| Formula | Symmetry | Case | Method | E_f [eV] |
|---|---|---|---|---|
| ordered In0.4Ga0.6Sb | I-4m2, #119 | neutral indium monovacancy (V_In), 30-site supercell, all Δμ = 0 relative to the elemental phases | DFT (PBEsol) | 1.87 |